DFT results

| formula | symmetry | theory | remark | result |
|---|---|---|---|---|
| CuMgZnTe$_{3}$ | C2/m | r²SCAN+rVV10 | the magnetic order is undecided | largest atom-resolved magnetic moment 0.12 μ_B; magnetisation μ$_{0M}$ 0.02 T; magnitude of the spin polarization at the Fermi level 8 %; ferromagnetic stabilization energy relative to the lowest competing magnetic order 4 meV per magnetic atom |
| Cu$_{3}$AsTe$_{4}$ | Pmn2$_{1}$ | DFT (r2SCAN) | - | average volume per atom 26 Å³/atom |